Computed values

Crystal  Space group  Theory  Volume [Å^3/atom]
ytterbium nickel germanide Yb$_2$NiGe  Amm2  PBE  22.1